First-principles data

1. CH3OH on F-precovered Ru(0001) (11.8 F/nm²), 1.02 nm² cell: rev-vdW-DF2 shortest bond from adsorbate O to surface Ru 2.07 Å, longest C-H bond length within the adsorbate 1.10 Å, C-O bond length within the adsorbate 1.45 Å, O-H bond length within the adsorbate 1.01 Å